DFT results

SnRu6Mo12Se24 (space group P-1); r²SCAN; magnetization M 0.00 μB per atom
YMgSi4N7 (space group P63); GGA-PBEsol; magnetization M 0.00 μB per atom